Q: What does PBEsol give for the (110) facet of CoMn2V3 (P4/mmm) (4.0 Å film)?
A: The net magnetization is 0.00 μB/atom.